First-principles data

| crystal | space group | functional | lowest optical phonon at the zone centre (negative if imaginary) [cm⁻¹] |
|---|---|---|---|
| wurtzite indium antimonide | P63mc | PET-OMat-S (machine-learned potential) | 30.50 |